With HSE06 on r2SCAN geometries, we obtain for a Zn atom (bonded to 5 O; 3.82 Å from the defect) at interstitial H (charge +1; as a hydroxyl; nearest metals Zn at 2.4 Å, Ga at 2.6 Å, Ga at 2.6 Å, In at 3.1 Å and Zn at 3.2 Å) in low-density amorphous InGaZnO4 (5.53 g/cm³) (remark: such values missed their lab check; a learned potential made the glass) a zinc-67 quadrupolar coupling C_Q of -21.3 MHz.